{"formula": "tetragonal BaCu2", "sg": "I41/amd", "xc": "DFT (r2SCAN)", "absorption cross section per particle volume (C_abs/V) for a small sphere immersed in water, 400 to 700 nm [μm²/μm³]": 27, "absorption cross section per particle volume (C_abs/V) for a small sphere immersed in water, 700 to 1350 nm [μm²/μm³]": 5.6}
{"formula": "TaPd4Zn5", "sg": "P4/mmm", "xc": "DFT (r2SCAN)", "absorption cross section per particle volume (C_abs/V) for a small sphere immersed in water, 400 to 700 nm [μm²/μm³]": 22, "absorption cross section per particle volume (C_abs/V) for a small sphere immersed in water, 700 to 1350 nm [μm²/μm³]": 4.2}
{"formula": "tetragonal Ca2IrZnN", "sg": "P4/mmm", "xc": "DFT (r2SCAN)", "absorption cross section per particle volume (C_abs/V) for a small sphere immersed in water, 400 to 700 nm [μm²/μm³]": 19, "absorption cross section per particle volume (C_abs/V) for a small sphere immersed in water, 700 to 1350 nm [μm²/μm³]": 8.6}
{"formula": "tetragonal RhZn4", "sg": "I4/m", "xc": "DFT (r2SCAN)", "absorption cross section per particle volume (C_abs/V) for a small sphere immersed in water, 400 to 700 nm [μm²/μm³]": 15, "absorption cross section per particle volume (C_abs/V) for a small sphere immersed in water, 700 to 1350 nm [μm²/μm³]": 5.6}
{"formula": "orthorhombic HfTa5", "sg": "Cmmm", "xc": "DFT (r2SCAN)", "absorption cross section per particle volume (C_abs/V) for a small sphere immersed in water, 400 to 700 nm [μm²/μm³]": 21, "absorption cross section per particle volume (C_abs/V) for a small sphere immersed in water, 700 to 1350 nm [μm²/μm³]": 3.2}
{"formula": "Mo12PtGe3", "sg": "Pmmm", "xc": "DFT (r2SCAN)", "absorption cross section per particle volume (C_abs/V) for a small sphere immersed in water, 400 to 700 nm [μm²/μm³]": 8.7, "absorption cross section per particle volume (C_abs/V) for a small sphere immersed in water, 700 to 1350 nm [μm²/μm³]": 3.1}
{"formula": "Ba3Ni2Sb4", "sg": "C2/m", "xc": "r2SCAN+rVV10", "absorption cross section per particle volume (C_abs/V) for a small sphere immersed in water, 400 to 700 nm [μm²/μm³]": 17, "absorption cross section per particle volume (C_abs/V) for a small sphere immersed in water, 700 to 1350 nm [μm²/μm³]": 11}
{"formula": "ScPd3Sn", "sg": "Cmcm", "xc": "DFT (r2SCAN)", "absorption cross section per particle volume (C_abs/V) for a small sphere immersed in water, 400 to 700 nm [μm²/μm³]": 18, "absorption cross section per particle volume (C_abs/V) for a small sphere immersed in water, 700 to 1350 nm [μm²/μm³]": 6.8}
{"formula": "tetragonal VRu5Ga4", "sg": "P4/mmm", "xc": "DFT (r2SCAN)", "absorption cross section per particle volume (C_abs/V) for a small sphere immersed in water, 400 to 700 nm [μm²/μm³]": 11, "absorption cross section per particle volume (C_abs/V) for a small sphere immersed in water, 700 to 1350 nm [μm²/μm³]": 6.3}
{"formula": "triclinic Ta2Nb4W", "sg": "P-1", "xc": "DFT (r2SCAN)", "absorption cross section per particle volume (C_abs/V) for a small sphere immersed in water, 400 to 700 nm [μm²/μm³]": 13, "absorption cross section per particle volume (C_abs/V) for a small sphere immersed in water, 700 to 1350 nm [μm²/μm³]": 4.9}
{"formula": "Sc4NiPdCu2", "sg": "R-3m", "xc": "DFT (r2SCAN)", "absorption cross section per particle volume (C_abs/V) for a small sphere immersed in water, 400 to 700 nm [μm²/μm³]": 26, "absorption cross section per particle volume (C_abs/V) for a small sphere immersed in water, 700 to 1350 nm [μm²/μm³]": 9.4}
{"formula": "Sr2MgNi4Sn3", "sg": "P-4m2", "xc": "DFT (r2SCAN)", "absorption cross section per particle volume (C_abs/V) for a small sphere immersed in water, 400 to 700 nm [μm²/μm³]": 29, "absorption cross section per particle volume (C_abs/V) for a small sphere immersed in water, 700 to 1350 nm [μm²/μm³]": 6.5}
{"formula": "tetragonal Nb4CoAs", "sg": "P4/mcc", "xc": "DFT (r2SCAN)", "absorption cross section per particle volume (C_abs/V) for a small sphere immersed in water, 400 to 700 nm [μm²/μm³]": 9.6, "absorption cross section per particle volume (C_abs/V) for a small sphere immersed in water, 700 to 1350 nm [μm²/μm³]": 3.1}
{"formula": "tetragonal ordered CaZn2Ga0.5Al1.5", "sg": "P-4m2", "xc": "DFT (r2SCAN)", "absorption cross section per particle volume (C_abs/V) for a small sphere immersed in water, 400 to 700 nm [μm²/μm³]": 13, "absorption cross section per particle volume (C_abs/V) for a small sphere immersed in water, 700 to 1350 nm [μm²/μm³]": 7.4}
{"formula": "Ba2Ag5In5", "sg": "Pmmm", "xc": "DFT (r2SCAN)", "absorption cross section per particle volume (C_abs/V) for a small sphere immersed in water, 400 to 700 nm [μm²/μm³]": 20, "absorption cross section per particle volume (C_abs/V) for a small sphere immersed in water, 700 to 1350 nm [μm²/μm³]": 4.9}
{"formula": "tetragonal SrPd2SiAs", "sg": "I4mm", "xc": "DFT (r2SCAN)", "absorption cross section per particle volume (C_abs/V) for a small sphere immersed in water, 400 to 700 nm [μm²/μm³]": 22, "absorption cross section per particle volume (C_abs/V) for a small sphere immersed in water, 700 to 1350 nm [μm²/μm³]": 7.7}
{"formula": "tetragonal TaMnRuAl", "sg": "P4mm", "xc": "DFT (r2SCAN)", "absorption cross section per particle volume (C_abs/V) for a small sphere immersed in water, 400 to 700 nm [μm²/μm³]": 11, "absorption cross section per particle volume (C_abs/V) for a small sphere immersed in water, 700 to 1350 nm [μm²/μm³]": 4.2}
{"formula": "tetragonal Ag2Au4In", "sg": "I4/mmm", "xc": "DFT (r2SCAN)", "absorption cross section per particle volume (C_abs/V) for a small sphere immersed in water, 400 to 700 nm [μm²/μm³]": 27, "absorption cross section per particle volume (C_abs/V) for a small sphere immersed in water, 700 to 1350 nm [μm²/μm³]": 1.7}
{"formula": "tetragonal CaScZn2", "sg": "P4/mmm", "xc": "DFT (r2SCAN)", "absorption cross section per particle volume (C_abs/V) for a small sphere immersed in water, 400 to 700 nm [μm²/μm³]": 21, "absorption cross section per particle volume (C_abs/V) for a small sphere immersed in water, 700 to 1350 nm [μm²/μm³]": 7.6}
{"formula": "orthorhombic TmWC2", "sg": "Pnma", "xc": "DFT (r2SCAN)", "absorption cross section per particle volume (C_abs/V) for a small sphere immersed in water, 400 to 700 nm [μm²/μm³]": 13, "absorption cross section per particle volume (C_abs/V) for a small sphere immersed in water, 700 to 1350 nm [μm²/μm³]": 7.0}
{"formula": "tetragonal YNi2As2", "sg": "P4/nmm", "xc": "DFT (r2SCAN)", "absorption cross section per particle volume (C_abs/V) for a small sphere immersed in water, 400 to 700 nm [μm²/μm³]": 17, "absorption cross section per particle volume (C_abs/V) for a small sphere immersed in water, 700 to 1350 nm [μm²/μm³]": 7.1}
{"formula": "orthorhombic NbVW", "sg": "Cmme", "xc": "DFT (r2SCAN)", "absorption cross section per particle volume (C_abs/V) for a small sphere immersed in water, 400 to 700 nm [μm²/μm³]": 12, "absorption cross section per particle volume (C_abs/V) for a small sphere immersed in water, 700 to 1350 nm [μm²/μm³]": 3.9}
{"formula": "monoclinic Cu3Ag", "sg": "C2/m", "xc": "DFT (r2SCAN)", "absorption cross section per particle volume (C_abs/V) for a small sphere immersed in water, 400 to 700 nm [μm²/μm³]": 28, "absorption cross section per particle volume (C_abs/V) for a small sphere immersed in water, 700 to 1350 nm [μm²/μm³]": 1.4}
{"formula": "tetragonal Y2FePdC", "sg": "P4/mmm", "xc": "DFT (r2SCAN)", "absorption cross section per particle volume (C_abs/V) for a small sphere immersed in water, 400 to 700 nm [μm²/μm³]": 19, "absorption cross section per particle volume (C_abs/V) for a small sphere immersed in water, 700 to 1350 nm [μm²/μm³]": 7.1}
{"formula": "NiTiS2", "sg": "Pnma", "xc": "DFT (r2SCAN)", "absorption cross section per particle volume (C_abs/V) for a small sphere immersed in water, 400 to 700 nm [μm²/μm³]": 15, "absorption cross section per particle volume (C_abs/V) for a small sphere immersed in water, 700 to 1350 nm [μm²/μm³]": 5.4}
{"formula": "Th(BH4)3", "sg": "Fm-3c", "xc": "DFT (r2SCAN)", "absorption cross section per particle volume (C_abs/V) for a small sphere immersed in water, 400 to 700 nm [μm²/μm³]": 3.0, "absorption cross section per particle volume (C_abs/V) for a small sphere immersed in water, 700 to 1350 nm [μm²/μm³]": 30}
{"formula": "tetragonal CoAgAl2", "sg": "P4/mmm", "xc": "DFT (r2SCAN)", "absorption cross section per particle volume (C_abs/V) for a small sphere immersed in water, 400 to 700 nm [μm²/μm³]": 15, "absorption cross section per particle volume (C_abs/V) for a small sphere immersed in water, 700 to 1350 nm [μm²/μm³]": 9.0}
{"formula": "MgZn2Sb2", "sg": "P-3m1", "xc": "DFT (r2SCAN)", "absorption cross section per particle volume (C_abs/V) for a small sphere immersed in water, 400 to 700 nm [μm²/μm³]": 5.3, "absorption cross section per particle volume (C_abs/V) for a small sphere immersed in water, 700 to 1350 nm [μm²/μm³]": 1.1}
{"formula": "tetragonal CaCoP", "sg": "P4/nmm", "xc": "r2SCAN+rVV10", "absorption cross section per particle volume (C_abs/V) for a small sphere immersed in water, 400 to 700 nm [μm²/μm³]": 28, "absorption cross section per particle volume (C_abs/V) for a small sphere immersed in water, 700 to 1350 nm [μm²/μm³]": 8.7}
{"formula": "rhombohedral Ca2CoIr3", "sg": "R-3m", "xc": "DFT (r2SCAN)", "absorption cross section per particle volume (C_abs/V) for a small sphere immersed in water, 400 to 700 nm [μm²/μm³]": 14, "absorption cross section per particle volume (C_abs/V) for a small sphere immersed in water, 700 to 1350 nm [μm²/μm³]": 3.1}
{"formula": "monoclinic Sc6SiP2Se3", "sg": "C2/m", "xc": "DFT (r2SCAN)", "absorption cross section per particle volume (C_abs/V) for a small sphere immersed in water, 400 to 700 nm [μm²/μm³]": 15, "absorption cross section per particle volume (C_abs/V) for a small sphere immersed in water, 700 to 1350 nm [μm²/μm³]": 9.7}
{"formula": "cubic ScZrRhCu", "sg": "F-43m", "xc": "DFT (r2SCAN)", "absorption cross section per particle volume (C_abs/V) for a small sphere immersed in water, 400 to 700 nm [μm²/μm³]": 20, "absorption cross section per particle volume (C_abs/V) for a small sphere immersed in water, 700 to 1350 nm [μm²/μm³]": 7.4}